Computed values

We ran RPBE//r2SCAN+rVV10 on the removal of one surface atom as Cu(g) on I adsorbed on clean Cu(111), coverage 13.7 nm⁻² (0.66 nm^2 surface supercell) (remark: not checked against measurements; a rebuilt layer, which a real surface needn't reach; an upper bound; r2SCAN+rVV10's magnetism here may be an artefact) and found that its lowest removal energy found among the sites, with any ligands supplied by the surface is 3.59 eV.
We ran RPBE//rev-vdW-DF2 on the reaction PF2* → PF* + F* on Si-terminated tetragonal MoSi2(112) (remark: not checked against measurements) and found that its reaction energy with each species adsorbed separately is -1.34 eV.
When the gas-phase dissociative ionization e⁻ + AsH(NMe2) → AsH + NMe2⁺ + 2 e⁻ is calculated with ωB97M-V//ωB97X-D3(BJ) (remark: not checked against measurements; a ground state's spin is unsure; the ion is taken intact, though it has a lower isomer), the thermodynamic energy threshold E_thr at 0 K is 11.16 eV.
When interstitial La in amorphous W₂N (atom relaxed after insertion at the largest voids, unweighted mean over sites) is calculated with r2SCAN (remark: a learned potential made the glass), the q_Bader(La) at the lowest-barrier saddle point is 1.54 e, the Bader volume of La at the saddle point of the lowest-barrier hop is 18.6 Å³, the μ(La) at the saddle point, lowest-barrier hop is 0.0 Bohr magnetons and the nearest-neighbor distance of La at the saddle point of the lowest-barrier hop is 2.37 Å.
We ran PBEsol on Caᵢ in monoclinic HfO₂ (No. 14) (in the lowest-lying minimum on its diffusion path) (remark: a rival form or path lies close; not checked against measurements) and found that its lowest principal value of the force dipole tensor at defect charge q = +2, Fermi level at the top of the valence band (positive when it dilates the crystal) is 7.8 eV, its intermediate principal value of the elastic dipole tensor (positive = expansive) for charge state +2, Fermi level at the VBM is 19.3 eV and its largest principal elastic dipole component, q = +2, Fermi level referenced to and set at the VBM (positive sign for lattice dilation) is 23.2 eV.
We ran RPBE//rev-vdW-DF2 on Ta(NH₃)Br₂* dissociation to Ta(NH₃)Br* + Br* over ε-TaN(101̄1) with N termination and found that its barrier height from the adsorbed reactant to the transition state is 0.03 eV.
When V_Ti in rutile TiO₂ (charge -1, spin 1/2, about C1 symmetry, nucleus: O with 1 O at 1.30 Å and 2 Ti at 2.14 to 2.37 Å, 1.3 Å from the atom with the most spin) is calculated with r2SCAN on HSE06 geometries (remark: this charge is never the stable one; the state is in doubt), the oxygen-17 quadrupole coupling constant (QCC) is -13.9 MHz and the ∫(ρ↑ − ρ↓) dV over the atom's Voronoi cell is 0.387 electrons.
We ran ωB97M-V/SMD//B3LYP-D4 with no outer waters on [Fe(C₄H₅O₄)(OH)(H₂O)₄]+ in aqueous media (octahedral, sextet, ligand bound by 1 carboxyl O, protonated at carboxyl O; ligand, in any protonation state: succinate) and found that its highest occupied molecular orbital (HOMO) energy is -10.570 eV, its E(LUMO) (may correspond to a diffuse state) is -1.141 eV, its continuum solvation energy is -376.0 kJ/mol and its μ about the COM is 14.71 D.
When the aqueous cleavage of the Si-O bond of Si(OH)F2-OSiH3 (a cluster model of SiO2) by F⁻ with NH4⁺ (3 further explicit waters, etchant at 1 mol/L, its parts already together, associative path) is calculated with DLPNO-CCSD(T)/CBS//B3LYP-D4 plus ωB97M-V/SMD solvation (remark: this method missed its lab check), the G_rel of the reactant complex (RC) at 25 °C, with the infinitely separated reactants set to zero is 15.0 kJ/mol, the G(TS1) − G(separated reactants) for Si–F formation at 25 °C is 21.7 kJ/mol, the Gibbs free energy of the first intermediate (adduct) relative to the separated reactants at 25 °C is -7.4 kJ/mol, the ΔG_TS2 relative to the free reactants (Si-O bond forming, T = 25 °C) is 23.1 kJ/mol, the G(INT2, adduct) − G(separated reactants) at 25 °C is 20.0 kJ/mol and the Gibbs energy ΔG of transition state 3 (involving 3 hydrogen transfers) at 25 °C referenced to the reactants at infinite separation is 66.1 kJ/mol.
We ran ωB97M-V//PBE0-D3(BJ) on the gas-phase reaction Si(OEt)4 → Si(OH)(OEt)3 + C2H4 (remark: not checked against measurements) and found that its Δ‡H at 298 K (one step) is 261.1 kJ/mol, its single-step Gibbs free energy barrier at 298 K and 1 bar is 256 kJ/mol, its single-step Gibbs free energy barrier at 500 K and 1 bar is 252 kJ/mol and its single-step Gibbs free energy barrier at 700 K and 1 bar is 248 kJ/mol.
When an O atom (bonded to 1 In and 2 Ga; 2.94 Å from the defect) at interstitial H (charge -1; as H on metal; nearest metals In at 1.8 Å, Ga at 2.7 Å, In at 2.9 Å, Ga at 3.3 Å and Ga at 3.7 Å) in amorphous In-Ga-Zn oxide (In:Ga:Zn = 2:2:1) is calculated with LAK on r2SCAN geometries (remark: such values missed their lab check; a learned potential made the glass; usually not the lowest form at this charge; includes a lasting rearrangement of the glass), the C_Q (e²qQ/h) of ¹⁷O is 5.21 MHz.
When tetragonal (P42/nmc) Hf0.5Zr0.5O2 with Y on 6.25% of the cation sites, compensating vacancies on 1.56% of the O sites and uncompensated vacancies on 3.12% of the O sites (stress-free, one quasi-random Hf15Zr15Y2O61 cell) is calculated with r2SCAN+rVV10, the effective coordination number of yttrium is 7.7, the d_mean(Y), bond length is 2.318 Å, the effective coordination number of hafnium is 6.5, the d_mean(Hf), bond length is 2.138 Å, the effective coordination number of zirconium is 6.6 and the d_mean(Zr), bond length is 2.155 Å.